First-principles data

InBNP [P3m1] | DFT (PBE) (remark: without LO-TO splitting) | highest-frequency Γ mode without LO–TO splitting: 903 cm-1
Sr₂ZrRuO₆ [I4/m] | SevenNet-0 (machine-learned potential) (remark: without LO-TO splitting) | highest-frequency Γ mode without LO–TO splitting: 748 cm-1
Al₂PAs [R3m], under uniaxial strain of -0.5% in the [11̄00] direction | DFT (PBEsol) (remark: without LO-TO splitting) | highest-frequency Γ mode without LO–TO splitting: 417 cm-1
RuSe₂ [Pnnm], at the lattice parameters of FeSe₂ | PET-MAD-S 1.6 (machine-learned potential) (remark: without LO-TO splitting) | highest-frequency Γ mode without LO–TO splitting: 338 cm-1
Cd2HgZn2S5 [Cm] | Stillinger-Weber (force field) (remark: without LO-TO splitting) | highest-frequency Γ mode without LO–TO splitting: 450 cm-1
NbN [P6₃mc] | r2SCAN meta-GGA (remark: without LO-TO splitting) | highest-frequency Γ mode without LO–TO splitting: 637 cm-1
GaBP₂ [R3m] | vdW-DF-C09 (remark: without LO-TO splitting) | highest-frequency Γ mode without LO–TO splitting: 723 cm-1
RuAl₂ [I4/mmm], ε_biax = +1% in the (001) plane | MACE-MPA-0 (machine-learned potential) (remark: without LO-TO splitting) | highest-frequency Γ mode without LO–TO splitting: 413 cm-1